Relaxed structures from a DFT study of an extra Ar atom in amorphous MoN

They can include metastable forms, forms that only their symmetry keeps from distorting, and reference structures, such as a clean host or a free molecule. Many lattices were held, and may come from another functional. Learned potentials proposed many of the starting structures, and made any amorphous part.

A cell of the glass with one added Ar atom (1 Ar, 56 Mo and 56 N atoms), relaxed in r2SCAN:
113
Lattice="10.9723 0.0821 -0.1936 0.0798 10.902 0.2271 -0.1949 0.2266 11.0005" pbc="T T T"
N 7.512 2.019 0.033
N 8.86 8.389 0.033
N 2.02 5.401 0.246
Mo 6 9.711 0.332
Mo 8.486 3.705 0.644
N 0.949 7.621 0.56
N 0.884 10.129 0.56
Mo 5.882 3.154 0.659
Mo 8.997 0.866 0.768
Mo 3.001 6.967 1.235
N 7.598 10.495 1.249
N 4.544 8.538 1.251
Mo 1.275 0.865 1.448
N 4.159 3.846 1.442
N 6.622 6.859 1.598
Mo 0.545 5.98 1.678
N 1.163 3.008 1.996
N 9.673 6.88 1.976
Mo 8.882 8.82 2.008
Mo 1.224 8.905 2.097
Mo 5.336 5.394 2.225
N 10.45 0.998 2.282
N 5.795 2.038 2.327
Mo 3.587 9.957 2.344
N 2.991 0.997 2.358
Mo 2.608 4.564 2.42
N 8.848 4.07 2.493
Mo 7.963 5.854 2.702
Mo 6.764 0.366 2.77
Mo 6.084 8.348 2.776
N 3.778 6.318 3.064
N 10.651 9.196 3.178
Mo 6.984 3.371 3.366
Mo 9.489 2.42 3.508
N 7.737 9.414 3.551
N 0.833 5.494 3.663
Mo 4.341 1.562 3.785
Mo 1.582 2.134 3.756
Mo 10.538 7.25 3.85
N 2.541 8.976 3.826
Mo 9.348 10.78 3.794
N 3.17 3.407 4.005
N 6.389 5.266 3.954
Mo 2.277 6.926 4.204
N 8.914 6.225 4.546
N 5.699 10.852 4.553
N 1.305 0.423 4.813
N 5.815 8.11 4.798
N 0.061 2.699 4.991
Mo 8.12 8.034 4.951
Mo 4.243 9.468 4.971
N 5.84 2.442 5.095
N 8.344 3.477 5.085
Mo 4.938 6.202 5.107
Mo 7.765 1.526 5.205
Mo 1.558 4.303 5.249
Mo 0.926 9.261 5.237
N 10.1 8.302 5.591
Mo 10.626 0.872 5.723
Mo 7.506 5.396 5.727
N 3.061 5.686 5.713
Mo 4.191 3.44 5.817
N 8.883 10.802 5.878
Mo 5.131 0.784 6.135
Mo 2.677 0.88 6.322
Mo 9.999 3.776 6.339
N 0.161 5.334 6.318
N 5.631 4.658 6.361
N 2.672 9.434 6.394
N 2.319 2.904 6.654
Mo 2.769 7.458 6.832
Mo 6.022 8.045 6.811
N 5.288 9.851 7.052
Mo 0.298 7.164 7.159
Mo 9.709 9.444 7.284
N 8.64 4.873 7.355
N 7.851 8.459 7.639
Ar 7.582 2.176 7.945
Mo 1.264 4.355 7.897
Mo 5.515 5.822 7.917
N 10.685 11.101 7.918
N 10.761 2.936 8.01
N 4.417 7.526 7.991
Mo 1.485 9.84 8.032
Mo 7.888 6.483 8.243
N 1.833 6.262 8.346
N 2.595 0.849 8.395
Mo 3.661 2.619 8.39
N 0.167 8.415 8.822
Mo 4.4 10.586 8.77
Mo 9.796 4.506 9.011
Mo 10.596 1.423 9.393
N 2.87 9.223 9.373
Mo 7.847 9.393 9.437
N 6.441 10.741 9.426
N 2.375 3.71 9.533
N 5.007 3.417 9.628
N 4.829 6.035 9.774
Mo 5.61 1.516 9.911
Mo 0.59 6.596 9.902
N 8.137 5.306 10
Mo 4.232 7.964 10.021
Mo 10.402 9.376 10.24
N 9.176 11.099 10.196
N 6.206 8.227 10.271
Mo 2.278 10.942 10.477
N 1.309 1.815 10.639
N 9.882 3.13 10.567
Mo 3.701 4.749 10.602
N 4.186 0.354 10.706
Mo 6.525 6.173 10.837
Mo 9.212 6.729 10.901
Mo 0.848 3.743 11.009

A cell of the glass after its guest was taken out (56 Mo and 56 N atoms), relaxed in r2SCAN:
112
Lattice="10.9723 0.0821 -0.1936 0.0798 10.902 0.2271 -0.1949 0.2266 11.0005" pbc="T T T"
N 7.514 2.037 -0.044
N 8.879 8.39 0.028
N 2.03 5.411 0.258
Mo 6.04 9.754 0.295
N 0.948 10.119 0.545
Mo 5.861 3.145 0.646
Mo 8.462 3.701 0.647
N 0.952 7.626 0.561
Mo 9.016 0.883 0.775
Mo 3.009 6.983 1.243
N 4.565 8.591 1.234
N 7.614 10.518 1.252
Mo 1.288 0.87 1.443
N 4.155 3.853 1.455
N 6.627 6.867 1.602
Mo 0.555 5.986 1.684
N 1.184 3.022 1.991
N 9.67 6.875 1.971
Mo 8.891 8.816 2.006
Mo 1.228 8.91 2.102
Mo 5.339 5.399 2.23
N 10.464 1.007 2.304
N 5.787 2.023 2.309
N 2.988 0.995 2.373
Mo 2.605 4.57 2.424
Mo 3.593 9.965 2.366
N 8.827 4.055 2.503
Mo 7.964 5.849 2.705
Mo 6.769 0.375 2.783
Mo 6.078 8.367 2.771
N 3.784 6.332 3.069
N 10.654 9.198 3.182
Mo 6.964 3.359 3.378
Mo 9.472 2.411 3.521
N 7.742 9.411 3.551
N 0.829 5.497 3.668
Mo 4.337 1.565 3.816
Mo 1.564 2.137 3.759
Mo 10.532 7.25 3.849
N 2.545 8.981 3.833
Mo 9.353 10.772 3.807
N 3.151 3.406 4.012
N 6.389 5.264 3.96
Mo 2.275 6.931 4.211
N 8.905 6.223 4.555
N 5.719 10.88 4.585
N 1.278 0.425 4.825
N 5.822 8.123 4.791
N 0.04 2.702 4.999
Mo 8.124 8.04 4.965
Mo 4.247 9.494 4.984
N 5.824 2.479 5.069
N 8.32 3.452 5.093
Mo 4.931 6.213 5.095
Mo 7.746 1.51 5.24
Mo 0.931 9.255 5.244
Mo 1.537 4.298 5.257
N 10.107 8.293 5.594
Mo 10.611 0.877 5.743
Mo 7.509 5.377 5.738
N 3.057 5.682 5.71
Mo 4.172 3.449 5.824
N 8.877 10.797 5.889
Mo 5.194 0.829 6.183
Mo 2.689 0.869 6.301
N 0.11 5.296 6.342
Mo 9.942 3.727 6.38
N 5.61 4.677 6.359
N 2.676 9.438 6.397
N 2.29 2.89 6.647
Mo 2.766 7.453 6.839
Mo 6.016 8.048 6.805
N 5.297 9.864 7.029
Mo 0.291 7.134 7.162
Mo 9.712 9.426 7.287
N 8.542 4.759 7.395
N 7.858 8.43 7.598
Mo 1.228 4.324 7.917
Mo 5.506 5.837 7.919
N 10.682 11.075 7.928
N 10.752 2.879 8.011
N 4.414 7.545 7.996
Mo 1.496 9.852 8.04
Mo 7.881 6.454 8.239
Mo 3.673 2.594 8.344
N 1.823 6.238 8.34
N 2.595 0.847 8.376
Mo 4.405 10.587 8.745
N 0.18 8.415 8.818
Mo 9.757 4.417 9.025
N 6.497 10.751 9.342
Mo 10.57 1.4 9.391
N 2.869 9.247 9.394
Mo 7.862 9.376 9.414
N 2.392 3.706 9.532
N 4.975 3.417 9.659
Mo 5.721 1.566 9.764
N 4.811 6.058 9.777
Mo 0.598 6.609 9.909
N 8.132 5.312 10.01
Mo 4.237 7.991 10.036
Mo 10.423 9.381 10.248
N 9.169 11.085 10.204
N 6.215 8.245 10.268
Mo 2.341 10.99 10.482
N 4.276 0.415 10.608
N 1.278 1.815 10.626
N 9.87 3.082 10.621
Mo 3.698 4.76 10.608
Mo 6.517 6.175 10.84
Mo 9.225 6.722 10.893
Mo 0.837 3.756 10.976

A cell of the glass after its guest was taken out (56 Mo and 56 N atoms), relaxed in r2SCAN:
112
Lattice="10.9723 0.0821 -0.1936 0.0798 10.902 0.2271 -0.1949 0.2266 11.0005" pbc="T T T"
N 4.159 0.067 0.066
N 2.058 5.391 0.219
Mo 5.8 9.788 0.463
Mo 5.841 3.013 0.555
Mo 8.39 3.679 0.588
N 1.03 7.645 0.551
N 0.872 10.148 0.6
Mo 8.911 0.813 0.709
Mo 3.053 6.919 1.238
N 7.575 10.362 1.21
N 4.546 8.405 1.326
Mo 1.217 0.932 1.442
N 4.163 3.78 1.403
N 6.679 6.815 1.59
Mo 0.618 5.986 1.672
N 1.038 3.045 2.021
N 9.718 6.857 1.962
Mo 8.907 8.777 2.002
Mo 1.252 8.922 2.111
N 10.368 0.943 2.228
N 5.803 1.931 2.245
Mo 5.38 5.324 2.166
Mo 3.716 10.144 2.229
N 2.908 1.069 2.438
Mo 2.636 4.494 2.379
N 8.838 4.003 2.474
Mo 6.666 0.206 2.749
Mo 8.012 5.799 2.693
Mo 6.103 8.254 2.826
N 3.777 6.173 3.058
N 10.638 9.228 3.159
Mo 9.714 2.487 3.329
Mo 7.014 3.19 3.281
N 7.756 9.352 3.554
N 0.901 5.523 3.653
N 2.59 9.031 3.739
Mo 4.408 1.48 3.806
Mo 1.661 2.153 3.782
Mo 9.307 10.823 3.803
N 6.421 5.052 3.905
Mo 10.583 7.259 3.851
N 3.217 3.422 4.034
Mo 2.303 7.004 4.188
N 8.994 6.137 4.528
N 5.732 10.871 4.678
N 1.291 0.465 4.804
N 5.863 2.529 4.949
Mo 4.978 6.249 4.947
Mo 8.11 7.906 4.918
N 5.825 8.15 4.864
N 0.071 2.806 4.962
Mo 4.213 9.543 4.972
Mo 0.932 9.295 5.204
Mo 1.604 4.34 5.272
Mo 7.904 1.811 5.404
Mo 7.523 5.311 5.63
N 10.067 8.328 5.56
Mo 10.649 0.96 5.725
N 3.112 5.768 5.681
Mo 4.222 3.46 5.848
N 8.881 10.971 5.854
Mo 2.706 0.871 6.279
Mo 5.392 0.942 6.257
Mo 9.996 3.776 6.315
N 5.627 4.743 6.345
N 0.168 5.385 6.295
N 2.68 9.505 6.378
N 2.321 2.906 6.64
Mo 2.797 7.513 6.808
Mo 6.076 8.217 6.839
Mo 0.296 7.213 7.127
N 5.256 9.982 7.145
Mo 9.699 9.483 7.237
N 7.116 1.802 7.261
N 8.575 4.83 7.271
N 7.849 8.58 7.743
Mo 1.237 4.361 7.883
Mo 5.561 5.954 7.851
N 10.684 11.126 7.885
N 10.737 2.921 7.956
N 4.444 7.636 7.957
Mo 1.504 9.905 8.049
Mo 7.942 6.527 8.206
Mo 3.669 2.56 8.326
N 1.827 6.281 8.295
N 2.596 0.853 8.404
N 0.143 8.469 8.791
Mo 4.447 10.689 8.83
Mo 6.26 1.857 8.9
Mo 9.731 4.471 8.957
Mo 10.498 1.461 9.347
N 2.871 9.284 9.432
N 2.391 3.721 9.493
Mo 7.797 9.474 9.521
N 5.032 3.292 9.631
N 4.835 6.045 9.712
N 6.324 10.877 9.668
Mo 0.628 6.631 9.895
N 8.122 5.335 9.952
Mo 4.264 8.03 9.992
N 9.125 11.078 10.141
N 6.216 8.282 10.317
Mo 10.406 9.391 10.262
N 9.821 3.143 10.54
Mo 3.738 4.721 10.548
Mo 2.259 11.021 10.524
N 1.192 1.843 10.596
N 7.304 2.218 10.803
Mo 6.524 6.188 10.792
Mo 0.799 3.799 10.923
Mo 9.26 6.684 10.876
N 8.692 8.572 11.012

A cell of the glass after its guest was taken out (56 Mo and 56 N atoms), relaxed in r2SCAN:
112
Lattice="10.9723 0.0821 -0.1936 0.0798 10.902 0.2271 -0.1949 0.2266 11.0005" pbc="T T T"
N 4.099 0.145 0.012
N 8.853 8.463 0.1
Mo 0.782 3.787 0.167
N 2.037 5.501 0.325
N 1.511 7.971 0.323
Mo 9.075 0.978 0.38
Mo 5.967 9.794 0.406
Mo 5.814 2.932 0.542
Mo 8.288 3.748 0.542
N 0.32 10.15 0.912
Mo 3.235 6.956 1.133
N 4.576 8.517 1.185
N 4.023 3.739 1.29
N 7.714 10.536 1.268
Mo 1.078 0.945 1.525
Mo 0.644 6.417 1.621
N 6.549 6.603 1.599
N 9.585 7.058 2.006
N 0.958 3.055 2.098
Mo 5.359 5.072 2.129
Mo 8.218 8.7 2.085
Mo 3.776 10.251 2.14
N 10.142 1.049 2.157
N 5.894 1.822 2.199
Mo 1.379 8.967 2.188
N 2.859 1.118 2.422
N 8.892 4.025 2.428
Mo 2.524 4.603 2.416
Mo 8.04 5.78 2.635
Mo 5.833 8.109 2.729
Mo 6.565 10.798 2.929
N 3.968 6.327 2.968
N 10.784 9.331 3.247
Mo 9.864 2.623 3.296
Mo 7.096 3.09 3.252
N 0.821 5.647 3.599
Mo 4.463 1.463 3.719
N 3.646 3.426 3.737
Mo 10.563 7.361 3.823
N 2.671 9.065 3.767
Mo 1.888 2.317 3.873
N 6.518 4.995 3.862
N 8.07 9.706 3.88
Mo 9.653 10.819 3.981
Mo 2.41 6.964 4.077
N 8.952 6.266 4.499
N 5.797 10.907 4.741
N 1.376 0.527 4.821
N 5.924 8.21 4.775
N 5.957 2.515 4.879
N 0.162 2.942 4.941
Mo 5.135 6.25 4.902
Mo 4.269 9.598 4.996
Mo 8.137 8.052 5.09
Mo 1.027 9.318 5.223
Mo 1.525 4.66 5.308
N 3.292 5.672 5.548
Mo 7.983 1.936 5.577
Mo 4.236 3.506 5.612
Mo 7.63 5.315 5.63
N 10.214 8.365 5.604
N 8.884 0.241 5.776
Mo 10.797 1.052 5.833
Mo 2.783 1.024 6.225
Mo 5.45 1.009 6.21
N 2.382 2.958 6.206
Mo 9.833 3.552 6.237
N 5.68 4.675 6.312
N 0 5.245 6.418
N 2.76 9.469 6.401
Mo 2.749 7.404 6.672
Mo 6.044 8.23 6.785
Mo 0.32 7.071 7.141
N 5.276 10.022 7.078
Mo 9.799 9.557 7.223
N 6.93 1.998 7.34
N 8.524 4.809 7.306
N 7.95 8.535 7.435
Mo 5.603 5.936 7.768
N 4.384 7.562 7.836
N 10.836 11.118 7.929
N 10.49 2.821 7.973
Mo 1.571 9.887 8.034
Mo 7.935 6.544 8.139
N 2.585 0.778 8.175
Mo 0.915 4.549 8.22
N 1.947 6.292 8.278
N 0.194 8.42 8.721
Mo 4.504 10.535 8.803
Mo 6.127 1.893 9.016
Mo 9.595 4.366 8.982
Mo 10.497 1.408 9.375
N 2.993 9.29 9.413
Mo 7.783 9.34 9.398
N 4.877 5.809 9.605
N 6.353 10.843 9.583
Mo 3.09 1.771 9.749
N 4.668 3.073 9.705
N 2.052 3.629 9.743
Mo 4.442 7.914 9.773
Mo 0.616 6.632 9.889
N 9.097 10.968 9.94
N 8.132 5.441 9.972
Mo 10.33 9.316 10.177
N 6.276 8.254 10.399
N 1.289 1.271 10.52
Mo 3.562 4.729 10.511
N 7.311 2.231 10.658
N 9.823 3.124 10.662
Mo 6.458 6.147 10.752
Mo 9.227 6.809 10.947
Mo 1.997 10.273 10.937

A cell of the glass after its guest was taken out (56 Mo and 56 N atoms), relaxed in r2SCAN:
112
Lattice="10.9723 0.0821 -0.1936 0.0798 10.902 0.2271 -0.1949 0.2266 11.0005" pbc="T T T"
N 4.082 0.09 -0.022
Mo 0.817 3.843 0.124
N 8.866 8.409 0.094
N 2.145 5.573 0.263
N 1.389 7.966 0.286
Mo 9.087 0.958 0.434
Mo 5.992 9.794 0.391
Mo 8.27 3.715 0.518
Mo 5.819 2.904 0.566
N 0.298 10.162 0.907
N 4.579 8.534 1.089
Mo 3.23 7.027 1.166
Mo 1.109 0.982 1.347
N 7.726 10.501 1.301
N 4.128 3.76 1.41
Mo 0.7 6.34 1.638
N 6.781 6.79 1.615
N 1.128 3.103 1.956
N 9.641 6.986 2.003
Mo 8.138 8.583 2.028
Mo 5.438 5.211 2.067
Mo 3.715 10.15 2.109
N 10.239 1.105 2.212
N 5.868 1.799 2.231
Mo 1.359 8.972 2.152
N 2.87 1.073 2.359
N 8.838 3.93 2.405
Mo 2.606 4.649 2.374
Mo 8.085 5.737 2.7
Mo 5.703 8.096 2.761
Mo 6.525 10.774 2.916
N 3.99 6.37 3.026
N 10.782 9.319 3.243
Mo 6.993 3.153 3.287
Mo 9.73 2.559 3.448
N 0.874 5.568 3.557
Mo 1.744 2.138 3.722
Mo 4.412 1.486 3.759
Mo 10.592 7.331 3.828
N 2.617 9.077 3.795
N 8.018 9.635 3.803
N 6.448 5.06 3.874
Mo 9.606 10.77 3.923
N 3.263 3.527 3.951
Mo 2.355 7.002 4.146
N 9.001 6.202 4.522
N 5.753 10.925 4.736
N 1.373 0.502 4.809
N 5.881 8.207 4.777
N 5.894 2.516 4.889
N 0.138 2.83 4.999
Mo 5.046 6.262 4.956
Mo 8.139 7.986 4.997
Mo 4.241 9.621 5
Mo 1.632 4.365 5.149
Mo 0.995 9.326 5.232
Mo 7.955 1.92 5.548
Mo 7.552 5.313 5.601
N 3.174 5.735 5.605
N 10.168 8.347 5.593
N 8.832 0.216 5.71
Mo 4.184 3.504 5.731
Mo 10.74 1.03 5.784
Mo 2.73 1.032 6.233
Mo 5.433 1.01 6.229
N 5.637 4.69 6.316
N 0.181 5.293 6.274
Mo 9.987 3.759 6.435
N 2.745 9.52 6.406
N 2.486 3.063 6.71
Mo 2.756 7.487 6.741
Mo 6.044 8.216 6.767
Mo 0.341 7.078 7.112
N 5.303 10.021 7.08
Mo 9.751 9.554 7.228
N 6.945 2.027 7.332
N 8.578 4.827 7.271
N 7.911 8.529 7.513
N 10.665 0.263 7.668
Mo 5.58 5.936 7.803
Mo 1.365 4.338 7.854
N 4.412 7.584 7.876
Mo 1.517 9.917 8.011
Mo 7.923 6.53 8.149
N 2.613 0.75 8.198
N -0.059 2.949 8.263
N 1.893 6.261 8.326
N 0.159 8.444 8.697
Mo 4.497 10.536 8.801
Mo 6.147 1.897 9.013
Mo 9.718 4.479 8.99
Mo 10.349 1.486 9.322
N 2.968 9.288 9.358
Mo 7.791 9.352 9.414
N 6.341 10.86 9.589
N 4.71 3.062 9.711
N 4.857 5.886 9.664
Mo 3.04 1.742 9.806
N 2.126 3.627 9.795
Mo 4.398 7.952 9.84
N 8.133 5.401 9.949
Mo 0.672 6.666 9.887
N 9.048 10.972 9.954
Mo 10.316 9.319 10.165
N 1.175 1.214 10.297
N 6.263 8.257 10.357
N 9.849 3.166 10.648
Mo 3.656 4.669 10.565
N 7.334 2.191 10.673
Mo 6.506 6.167 10.778
Mo 9.265 6.748 10.922
Mo 1.951 10.269 10.88

A cell of the glass with one added Ar atom (1 Ar, 56 Mo and 56 N atoms), relaxed in r2SCAN:
113
Lattice="10.9723 0.0821 -0.1936 0.0798 10.902 0.2271 -0.1949 0.2266 11.0005" pbc="T T T"
N 7.432 2.005 -0.011
Mo 9.417 6.622 -0.006
N 8.934 8.536 0.022
Mo 0.992 3.435 0.09
Mo 5.911 9.631 0.224
N 1.966 5.316 0.402
N 1.248 7.712 0.443
Mo 8.358 3.719 0.528
Mo 8.872 0.871 0.637
Mo 5.792 3.139 0.636
N 0.515 10.197 0.831
N 4.396 8.451 0.885
Mo 3.075 6.913 1.209
N 7.498 10.452 1.151
N 4.095 3.892 1.428
Mo 1.095 0.948 1.526
Mo 0.543 6.207 1.718
N 6.739 6.833 1.763
Mo 7.955 8.526 1.764
N 1.149 3.09 2.037
N 9.575 7.039 2.087
Mo 1.401 8.924 2.068
Mo 3.672 10.063 2.059
N 10.179 1.204 2.182
N 5.752 1.856 2.206
Mo 5.422 5.309 2.206
N 2.871 1.005 2.427
N 8.764 3.865 2.409
Mo 2.57 4.6 2.507
Mo 6.708 0.157 2.729
Mo 5.346 8.102 2.733
Mo 8.11 5.665 2.761
N 3.884 6.371 3.083
N 10.899 9.258 3.243
Mo 6.837 3.168 3.363
N 8.074 9.313 3.532
Mo 9.546 10.637 3.632
Mo 4.398 1.441 3.716
Mo 9.335 2.413 3.695
N 0.853 5.603 3.69
Mo 1.691 2.173 3.783
N 2.626 9.054 3.785
Mo 10.599 7.339 3.888
N 3.307 3.378 4.026
N 6.486 5.154 3.973
Mo 2.319 7.016 4.268
N 8.845 6.505 4.538
N 5.897 8.199 4.696
N 5.778 10.88 4.674
N 1.222 0.509 4.836
N 0.101 2.87 4.873
N 5.817 2.502 5.039
Mo 5.02 6.262 5.016
Mo 4.254 9.575 4.993
Mo 7.536 1.055 5.14
Mo 1.655 4.346 5.191
Mo 8.242 8.36 5.255
Mo 1.017 9.314 5.263
Mo 10.524 0.843 5.705
Mo 7.601 5.484 5.702
N 3.179 5.748 5.706
N 10.302 8.32 5.69
N 8.81 10.443 5.675
N 8.943 2.222 5.779
Mo 4.215 3.512 5.916
Mo 5.121 0.895 6.221
Mo 2.601 0.891 6.345
Mo 10.163 3.746 6.312
N 5.719 4.699 6.333
N 0.245 5.359 6.282
N 2.746 9.517 6.411
N 2.303 2.936 6.658
Mo 6.079 8.162 6.682
Mo 2.805 7.534 6.805
N 5.284 9.934 7.093
N 8.699 4.93 7.247
Mo 0.438 7.071 7.163
Mo 9.8 9.511 7.342
N 7.947 8.447 7.578
N 10.586 0.317 7.698
Mo 5.593 5.892 7.836
Mo 1.381 4.439 7.918
N 4.503 7.567 7.907
Ar 7.395 2.477 8.12
N 10.814 3.097 8.091
Mo 1.501 9.912 8.094
Mo 7.914 6.536 8.241
Mo 3.56 2.587 8.393
N 1.991 6.314 8.428
N 2.477 0.811 8.463
N 0.208 8.396 8.772
Mo 4.31 10.592 8.786
Mo 9.831 4.699 8.958
Mo 10.551 1.505 9.411
N 2.877 9.222 9.423
Mo 7.893 9.458 9.366
N 6.392 10.727 9.43
N 2.298 3.714 9.615
N 4.838 3.337 9.717
N 4.987 5.904 9.722
Mo 5.455 1.446 9.931
Mo 0.645 6.59 9.932
Mo 4.28 7.844 9.88
N 8.19 5.439 10.018
N 9.151 11.124 10.084
N 6.259 8.173 10.17
Mo 10.479 9.381 10.207
N 9.839 3.261 10.466
Mo 3.639 4.844 10.594
Mo 2.024 10.835 10.582
N 1.292 1.782 10.72
N 4.045 0.314 10.833
Mo 6.542 6.212 10.907

A cell of the glass with one added Ar atom (1 Ar, 56 Mo and 56 N atoms), relaxed in r2SCAN:
113
Lattice="10.7448 -0.1602 0.0032 -0.1584 11.0033 0.1257 0.0035 0.1262 10.7966" pbc="T T T"
N 4.255 9.164 0.132
N 2.151 4.043 0.191
Mo 7.983 3.61 0.332
Mo 6.266 5.724 0.495
N 2.016 7.848 0.535
Mo 0.188 8.83 0.837
N 1.409 10.456 0.806
N 7.582 1.677 0.912
Mo 8.471 9.874 0.856
N 3.907 0.73 0.967
N 9.947 2.707 0.995
N 5.984 3.701 0.983
N 8.3 5.563 1.048
N 4.302 5.902 1.23
Mo -0.011 0.932 1.272
Mo 3.898 3.868 1.415
Mo 5.955 9.326 1.414
Mo 5.626 1.741 1.605
Mo 3.098 9.723 1.733
Mo 0.787 3.755 1.841
N 6.265 7.437 1.817
N 9.23 8.318 1.939
N 1.023 5.697 2.036
Mo 2.714 6.702 2.196
N 9.032 0.023 2.346
Mo 2.627 1.409 2.375
Mo 8.729 2.233 2.576
Mo 10.371 6.813 2.724
Mo 8.062 4.983 2.922
N 0.91 0.378 3.006
N 4.101 2.618 3.106
Mo 5.388 6.153 3.147
N 2.94 8.44 3.166
N 6.819 1.693 3.298
Mo 7.707 7.756 3.268
Mo 10.169 9.609 3.425
Mo 7.082 10.663 3.543
N 3.312 10.831 3.613
N 0.968 3.974 3.926
Mo 2.928 4.086 3.936
Mo 0.343 2.08 3.976
N 6.368 4.58 3.958
N 3.336 6.036 4.038
Mo 5.078 0.98 4.178
Mo 4.613 9.324 4.19
N 6.038 7.578 4.517
Mo 9.916 4.559 4.647
N 0.264 6.415 4.568
N 8.387 9.148 4.564
N 9.291 2.451 4.663
Mo 1.826 7.658 4.741
Mo 1.815 0.24 4.882
Mo 7.383 3.049 4.884
N 0.802 9.414 5.024
N 6.134 10.48 5.324
Mo 7.081 5.897 5.398
Mo 10.019 7.796 5.419
N 5.674 2.301 5.646
N 3.511 0.907 5.768
N 3.381 3.631 5.841
N 3.656 8.275 5.814
N 0.918 1.907 5.963
Mo 3.46 5.681 5.997
N 8.873 6.078 6.099
Mo 9.643 1.118 6.329
N 5.346 5.704 6.365
Mo 5.578 7.8 6.632
Mo 7.693 9.64 6.604
Mo 4.169 10.212 6.587
N 10.628 4.324 6.657
Mo 6.668 0.919 6.811
N 7.98 2.551 6.786
N 0.906 7.542 6.78
Mo 1.704 3.65 6.892
Mo 4.358 2.334 7.123
N 9.35 8.616 7.233
Mo 0.525 9.673 7.162
Mo 8.713 4.303 7.335
Mo 2.3 0.88 7.491
N 5.893 9.76 7.639
N 8.376 0.255 7.736
N 0.199 0.567 7.802
Mo 2.861 7.707 7.77
N 2.572 9.747 7.793
Mo 0.775 5.909 7.876
Mo 8.223 7.013 7.918
N 4.808 3.973 8.212
Mo 5.545 5.784 8.374
N 2.379 2.686 8.473
N 5.777 1.41 8.63
N 9.627 5.661 8.71
N 4.762 7.675 8.69
Mo 9.277 9.932 8.975
N 7.781 3.371 9.133
Mo 3.108 4.545 9.089
Ar 10.542 2.923 9.2
Mo 6.566 8.602 9.242
N 2.273 6.391 9.262
N 3.035 0.509 9.424
N 0.387 9.457 9.446
N 7.005 6.514 9.509
Mo 0.826 0.558 9.718
Mo 7.55 1.323 9.768
Mo 5.745 3.219 9.798
N 8.538 8.297 9.785
Mo 2.355 9.552 9.924
Mo 5.059 0.283 10.22
N 9.511 0.47 10.318
Mo 9.31 6.532 10.441
Mo 3.79 7.19 10.382
Mo 2.888 2.221 10.543
N 6.76 10.295 10.46
Mo 0.983 6.209 10.865

A cell of the glass after its guest was taken out (56 Mo and 56 N atoms), relaxed in r2SCAN:
112
Lattice="10.7448 -0.1602 0.0032 -0.1584 11.0033 0.1257 0.0035 0.1262 10.7966" pbc="T T T"
Mo 1.016 6.112 0.088
N 4.255 9.185 0.125
Mo 8.027 3.646 0.286
N 2.171 4.095 0.264
Mo 6.252 5.742 0.48
N 2.039 7.887 0.515
Mo 8.506 9.881 0.811
N 1.393 10.51 0.75
N 7.607 1.706 0.874
N 9.981 2.741 0.929
N 6.013 3.708 0.939
Mo 0.21 8.851 0.858
N 3.928 0.722 0.975
N 8.305 5.583 1.052
N 4.295 5.917 1.214
Mo 0.015 0.969 1.256
Mo 3.922 3.891 1.436
Mo 5.969 9.322 1.401
Mo 5.64 1.756 1.576
Mo 3.063 9.726 1.717
Mo 0.798 3.762 1.835
N 6.271 7.439 1.814
N 9.256 8.33 1.964
N 1.039 5.71 2.059
Mo 2.721 6.727 2.217
N 9.054 0.037 2.311
Mo 2.64 1.404 2.377
Mo 8.74 2.265 2.531
Mo 10.399 6.829 2.756
Mo 8.086 4.985 2.931
N 0.918 0.382 2.999
N 4.11 2.616 3.11
Mo 5.38 6.151 3.143
N 2.939 8.445 3.183
N 6.833 1.696 3.264
Mo 7.715 7.757 3.265
Mo 10.184 9.616 3.431
Mo 7.111 10.669 3.51
N 3.32 10.822 3.613
N 0.959 3.98 3.927
N 6.383 4.589 3.949
Mo 0.345 2.085 3.966
Mo 2.925 4.062 3.951
N 3.324 6.02 4.066
Mo 5.094 0.974 4.162
Mo 4.625 9.319 4.174
N 6.046 7.562 4.52
N 9.295 2.461 4.636
N 0.281 6.412 4.604
N 8.4 9.149 4.557
Mo 9.906 4.571 4.665
Mo 1.855 7.638 4.766
Mo 1.824 0.248 4.878
Mo 7.385 3.039 4.861
N 0.844 9.398 5.016
N 6.166 10.468 5.291
Mo 7.085 5.899 5.402
Mo 10.035 7.801 5.438
N 5.658 2.308 5.612
N 3.52 0.903 5.763
N 3.672 8.293 5.816
N 3.259 3.572 5.894
N 0.918 1.901 5.95
Mo 3.45 5.595 6.021
N 8.884 6.054 6.103
Mo 9.648 1.121 6.312
N 5.332 5.658 6.361
Mo 5.58 7.777 6.634
Mo 7.714 9.624 6.597
Mo 4.183 10.214 6.577
N 7.989 2.516 6.75
N 10.625 4.292 6.75
Mo 6.694 0.901 6.774
N 0.896 7.527 6.836
Mo 1.62 3.574 7.039
Mo 4.422 2.312 7.116
Mo 0.569 9.672 7.126
N 9.377 8.623 7.25
Mo 8.711 4.254 7.366
Mo 2.286 0.912 7.494
N 5.908 9.739 7.618
N 8.389 0.234 7.724
N 0.165 0.531 7.756
Mo 2.843 7.68 7.75
N 2.605 9.736 7.777
Mo 8.217 7.018 7.913
Mo 0.675 5.928 7.99
N 4.671 3.924 8.252
Mo 5.479 5.746 8.377
N 5.813 1.411 8.604
N 9.545 5.6 8.748
N 4.756 7.67 8.656
N 1.738 2.56 8.776
Mo 9.309 9.957 9.012
N 7.91 3.302 9.119
Mo 2.946 4.472 9.075
Mo 6.559 8.6 9.234
N 2.267 6.355 9.259
N 3.109 0.56 9.393
N 0.394 9.502 9.424
N 6.971 6.523 9.472
Mo 0.895 0.692 9.662
Mo 7.606 1.315 9.743
Mo 5.792 3.219 9.762
N 8.54 8.305 9.801
Mo 2.346 9.603 9.892
Mo 5.097 0.318 10.212
N 9.569 0.529 10.287
Mo 9.315 6.535 10.438
Mo 3.816 7.239 10.364
N 6.763 10.297 10.449
Mo 2.844 2.239 10.611
